## Sc-doped m-Hf0.5Zr0.5O2 (P21/c), 6.25 cat% Sc, with 1.56% compensating O vacancies, epitaxial constraint: polar phase (111), biaxial strain -2%, orientation of lowest energy for this phase, 1 SQS, Hf15Zr15Sc2O63
r2SCAN+rVV10 results
remark: the monoclinic phase is strongly distorted
effective coordination number (ECN) of Sc: 5.8
mean interatomic distance from Sc to its bonded neighbors: 2.123 angstrom
effective coordination number (ECN) of Hf: 6.4
mean interatomic distance from Hf to its bonded neighbors: 2.111 angstrom
effective coordination number (ECN) of Zr: 6.3
mean interatomic distance from Zr to its bonded neighbors: 2.124 angstrom

## tetragonal (P42/nmc) HfO2 with Sc on 6.25% of the cation sites and compensating vacancies on 1.56% of the O sites, clamped to the polar phase's (001) plane at 0% biaxial strain, in its own lowest orientation, one quasi-random Hf30Sc2O63 cell
r2SCAN+rVV10 results
remark: the tetragonal cell is distorted, and is tetragonal only on average
effective coordination number (ECN) of Sc: 6.0
mean interatomic distance from Sc to its bonded neighbors: 2.133 angstrom
effective coordination number (ECN) of Hf: 6.6
mean interatomic distance from Hf to its bonded neighbors: 2.131 angstrom
effective coordination number (ECN) of O: 3.4
mean interatomic distance from O to its bonded neighbors: 2.131 angstrom

## ZrO2 + 6.25 at.% Sc (cation basis), orthorhombic Pbca, antipolar, with 1.56% of O sites empty to balance the dopant charge, epitaxial constraint: polar phase (111), biaxial strain -2%, orientation of lowest energy for this phase, 1 SQS, Zr30Sc2O63
r2SCAN+rVV10 results
effective coordination number (ECN) of Sc: 6.3
mean interatomic distance from Sc to its bonded neighbors: 2.125 angstrom
effective coordination number (ECN) of Zr: 6.7
mean interatomic distance from Zr to its bonded neighbors: 2.132 angstrom
effective coordination number (ECN) of O: 3.4
mean interatomic distance from O to its bonded neighbors: 2.130 angstrom

## rock salt Al0.75Sc0.25N with Zr on 18.8% of the cation sites and compensating vacancies on 6.25% of the cation sites, stress-free, one quasi-random Al24Sc12Zr9N48 cell
r2SCAN+rVV10 results
effective coordination number (ECN) of Sc: 5.7
mean interatomic distance from Sc to its bonded neighbors: 2.186 angstrom
effective coordination number (ECN) of Al: 5.6
mean interatomic distance from Al to its bonded neighbors: 2.069 angstrom
effective coordination number (ECN) of Zr: 5.7
mean interatomic distance from Zr to its bonded neighbors: 2.175 angstrom

## antipolar orthorhombic HfO2 (space group Pbca) with substitutional scandium at 6.25% of cation sites, charge-compensating vacancies at 1.56% of O sites and uncompensated vacancies at another 3.12% of O sites, fully relaxed, single Hf30Sc2O61 SQS
r2SCAN+rVV10 results
effective coordination number (ECN) of Sc: 5.9
mean interatomic distance from Sc to its bonded neighbors: 2.126 angstrom
effective coordination number (ECN) of Hf: 6.5
mean interatomic distance from Hf to its bonded neighbors: 2.127 angstrom
effective coordination number (ECN) of O: 3.4
mean interatomic distance from O to its bonded neighbors: 2.127 angstrom

## tetragonal ZrO2:Sc,Ta (P42/nmc, 6.25% Sc and 6.25% Ta relative to all cations), fully relaxed, single Zr28Sc2Ta2O64 SQS
r2SCAN+rVV10 results
effective coordination number (ECN) of Sc: 6.3
mean interatomic distance from Sc to its bonded neighbors: 2.158 angstrom
effective coordination number (ECN) of Zr: 6.6
mean interatomic distance from Zr to its bonded neighbors: 2.150 angstrom
effective coordination number (ECN) of Ta: 5.4
mean interatomic distance from Ta to its bonded neighbors: 1.994 angstrom

## layered hexagonal (held flat) AlN with Sc on 33.3% of the cation sites, with the dopants filling adjacent basal planes in turn, stress-free, Al32Sc16N48 cell
r2SCAN+rVV10 results
effective coordination number (ECN) of Sc: 4.6
mean interatomic distance from Sc to its bonded neighbors: 2.070 angstrom
effective coordination number (ECN) of Al: 4.8
mean interatomic distance from Al to its bonded neighbors: 2.002 angstrom
effective coordination number (ECN) of N: 4.7
mean interatomic distance from N to its bonded neighbors: 2.022 angstrom

## (Sc, Li) co-doped anatase TiO2 (1 Sc_Ti + 1 Li_i in 8 f.u.), relaxed to zero stress, lowest-energy configuration sampled, SG P1
r2SCAN+rVV10 results
remark: not checked against measurements; functionals give different space groups
ECN of Sc: 5.9
maximum Sc displacement from the ideal position: 0.03 angstrom
maximum O displacement from the ideal position: 0.21 angstrom
⟨Li–X⟩ bond length: 1.958 angstrom
minimum bond length around Li: 1.920 angstrom
ECN of Li: 4.7